Ta in Im-3m, Y on Ta's site at the 1/2⟨111⟩ 71° mixed dislocation, Burgers vector 1/2⟨111⟩, line along ⟨111⟩, glide plane (110), one defect per 8.5 Å of line / GGA-PBEsol / distance from Y to its nearest atom (in the bulk): 2.92 Å / Löwdin charge of Y (in the bulk): -0.34 e
interstitial Y in amorphous SiBCN containing 8% H, charge +3, mean over cells' lowest sites / r2SCAN meta-GGA (remark: this method missed its lab check; the glass is a bond-switching model; the guest binds to a flaw of the glass in some cells) / distance from Y to its nearest atom: 2.27 Å
additional yttrium atom in the amorphous Ta2O5 matrix, charge +3, mean over cells' lowest sites / r2SCAN meta-GGA (remark: this method missed its lab check; a learned potential made the glass) / distance from Y to its nearest atom: 2.20 Å